DFT results

According to r2SCAN+D4, the (010) surface of LaPTe (Pnma) (4.0 Å film) has an electron affinity (EA) of 4.55 eV. According to DFT (PBEsol), the (11-20) hexagonal TlY2CsSe4 surface (P-6m2) (6.2-Å-thick slab) has an electron affinity (EA) of 2.68 eV. According to r2SCAN meta-GGA, the (11-20) rhombohedral CdPb3Te4 surface (R-3m) (6.7-Å-thick slab) has an electron affinity (EA) of 4.25 eV. According to HLE17, a Br-on-Cl substitution in a sheet of GaTaOCl4 (site fraction 1/16) has an electron affinity (EA) of 6.65 eV. At the r2SCAN+D4 level, a two-dimensional structure of monoclinic LuSbI6 (C2) (2 ML) shows an electron affinity (EA) of 3.52 eV. At the r2SCAN+D3(BJ) level, a two-dimensional structure of trigonal SbTeCl (P3m1) (2 ML) (remark: doubtful) shows an electron affinity (EA) of 6.22 eV. At the DFT-LDA level, a two-dimensional structure of orthorhombic germanous oxide (Pca21) (2 ML) shows an electron affinity (EA) of 2.95 eV. At the DFT (PBEsol) level, a (001)-cut slab of strontium monosulfide (around 15 angstroms thick, outermost strontium swapped out for lead) shows an electron affinity (EA) of 3.42 eV. According to HSE06 hybrid DFT, the (11-20) surface of CsLaTe2 (R3m) (9.3 Å film) has an electron affinity (EA) of 2.25 eV. At the PBEsol+D3(BJ) level, a two-dimensional structure of monoclinic BiSb3Se4Te2 (Cm) (3 ML) (remark: doubtful) shows an electron affinity (EA) of 4.99 eV. At the HISS level, the (0 0 1) monoclinic SnBa2Te3 surface (C2/c) (18.1-Å-thick slab) shows an electron affinity (EA) of 2.12 eV. According to HISS, the (0 1 0) monoclinic ordered In0.8Ga0.2As0.8Sb0.2 surface (Cm) (4.3-Å-thick slab) has an electron affinity (EA) of 3.41 eV. At the DFT (PBEsol) level, the (0 1 0) monoclinic ordered Bi2S2.5Se0.5 surface (C2/m) (4.0-Å-thick slab) shows an electron affinity (EA) of 4.18 eV. At the r2SCAN+D3(BJ) level, the (11-20) surface of Rb2RhF6 (P-3m1) (11.8 Å film) shows an electron affinity (EA) of 6.09 eV. According to DFT (PBEsol), the (100) surface of Sr2ZnWO6 (I4/m) (5.5 Å film) has an electron affinity (EA) of 1.99 eV. At the r2SCAN meta-GGA level, the (0 0 1) monoclinic barium metatitanate surface (P21/m) (12.6-Å-thick slab) shows an electron affinity (EA) of 1.15 eV. In experiments on BaTiO3 (phase not stated), the electron affinity is 3.82 eV (conduction band minimum relative to vacuum).